Computed values

Task: estimate the HSE06 result for Nb3Ta3As3Sb2P (C2, #5) (6 GPa).
Answer: calculated band gap E_g 0.00 eV